Simulation summary

compound; symmetry; case; functional; remark; result
gaseous Cr(CO)5(CNMe); -; name: pentacarbonyl(methyl isocyanide)chromium; ωB97M-V//ωB97X-D3(BJ); -; ΔE for cation relaxation from the neutral equilibrium structure -0.41 eV
clean Cu2O(111) slab; -; "C atom (bonded to 3 H and C; one of 2 alike) of intact adsorbed acetylacetone (enol), adsorbed at an areal density of 0.81/nm²"; r2SCAN on r2SCAN+rVV10 geometries; "another termination may be more stable; the surface is metastable, as it has a lower form; includes a rearrangement of the slab"; "ground-state Bader charge of C -0.03 e; C Bader charge (core-hole state, incl. hole charge) -1.14 e; core-hole-induced increase in the adsorbate's Bader electron count (overestimates CT) 0.17; range (max − min) of C 1s shifts over like atoms in the initial-state approximation 0.26 eV"
hydroxylated wurtzite ZnO(0001), with 5.6 bridging OH per nm²; -; "C atom (in C6H18N3Zr; bonded to 3 H and N; one of 6 alike) of the adsorbed product of the step O-H* + Zr(NMe2)4 → O-Zr(NMe2)3* + HNMe2, coverage 0.92 per nm²"; r2SCAN ΔSCF on r2SCAN+rVV10 geometries; "not checked against measurements; the slab has an unscreened polarization field; the product may have lower forms"; "C 1s chemical shift relative to C bonded to 3 H and N in gaseous tetrakis(dimethylamido)zirconium, averaged over 8 such atoms -2.25 eV; initial-state part of the C 1s shift (relative to C bonded to 3 H and N in gaseous Zr(NMe2)4, a mean over 8 such atoms) -1.00 eV; final-state effect on the C 1s BE shift relative to C bonded to 3 H and N in gaseous Zr(NMe2)4, an average over 8 such atoms -1.25 eV"
bare cubic TaN(100), distorted; -; "C atom (bonded to 3 H and C; one of 3 alike) of intact adsorbed AlEt3, coverage 0.65 per nm²"; PBEsol ΔSCF on r2SCAN+rVV10 geometries; "not checked against measurements; the thin slab distorts; the surface is metastable, as it has a lower form; the slab is probably too thin, so it may be 0.4 eV off"; core-level C 1s binding-energy shift (relative to C bonded to 3 H and C in gaseous AlEt3, after adding the adsorbate-free surface's work function) -1.45 eV
(10-10) face of beta-Si3N4, initially unpassivated, after 4.5 N per square nanometer are each substituted with 3 Br; -; 1.32 nm² supercell; r2SCAN+rVV10; a rebuilt layer, which a real surface needn't reach; "mean Bader charge before the modification, lifted surface Si bonded to 2 Br of the added atoms 3.14 e; Bader charge after modification (mean), lifted surface Si bonded to 2 added Br 2.99 e; initial mean length of the Si–N back bonds that survive modification, for surface Si that ends up lifted and bonded to 2 added Br 1.728 Å; ⟨d(Si–N)⟩ after modification (unbroken back bonds, lifted surface Si bound to 2 added Br) 1.747 Å"
the reaction MoHCp(CO)3* → MoCp(CO)3* + H* on Mo(110) precovered with 9.1 NH per nm²; -; 1.75 nm² cell; harmonic transition-state theory on RPBE//rev-vdW-DF2; "an adsorbed state may be short-lived; it may split as it lands; the layer has a lower arrangement that the search missed; no saddle was found on the path; may be too fast, as any rise to the separated fragments isn't counted"; "log10 k_fwd (s⁻¹) at 200 °C 9.3; log10 k_fwd (s⁻¹) at 300 °C 10.1; log10 k_fwd (s⁻¹) at 400 °C 10.6"
dysprosium- and fluorine-doped TiO2 of the α-PbO2 type (1 Dy in place of titanium and 1 F in place of oxygen in 16 formula units); -; relaxed to zero stress, lowest-energy configuration sampled, SG P1; r2SCAN+rVV10; "not checked against measurements; the α-PbO2-type cell's phonons weren't tested"; "average bond length d_av of Ti 1.939 Å; effective co-ordination number of titanium 5.4; average bond length d_av of Dy 2.186 Å; effective co-ordination number of dysprosium 5.8"
alpha-Al2O3; R-3c, No. 167; H–Zr complex (H_i–Zr_Al), charge -1, spin 1/2, about C1 symmetry, nucleus: H with 1 Al at 1.68 Å and 1 Zr at 1.77 Å, part of the defect, 1.77 Å from the atom with the most spin; HSE; -; "weakest principal component of the ¹H hyperfine interaction -8.00 MHz; median-magnitude eigenvalue of A(¹H) -24.1 MHz; largest-magnitude principal value of the ¹H hyperfine tensor -35.1 MHz"